Simulation summary

With rev-vdW-DF2, we obtain for cyclo[C(CH$_3$)(SiH$_3$)CHCHCHCH]* on Si-terminated HfSi(210) (b < c < a setting) a largest Si-H bond length inside the adsorbate of 1.66 Å.